DFT results

* molybdenum (space group Im-3m, #229), ε_biax = -1.6% in the (001) plane: DFT-PBEsol 300 K lattice-scattering resistivity in the basal plane 5.027 μΩ cm, e-ph resistivity at 300 K (I ∥ c) 5.087 μΩ cm, electron-phonon coupling strength λ 0.429, electronic mean free path ℓ at 300 K 12.86 nm [observed: unstrained Mo (Im-3m): resistivity = 5.2 μΩ cm (293 K), resistivity = 5.17 μΩ cm (273 K); unstrained Mo (bcc, Im-3m): electron–phonon coupling constant = 0.41 (by McMillan's formula, from McMillan equation with mu* = 0.13)]